a-InGaZnO$_{4}$ (cooling rate 3 K/ps), O atom (bonded to 2 In and 2 Zn at 1.97 to 2.22 Å), defect-free, quenched sample 1 / r2SCAN with semicore states (remark: such values missed their lab check; a learned potential made the glass) / ¹⁷O C_Q 3.88 MHz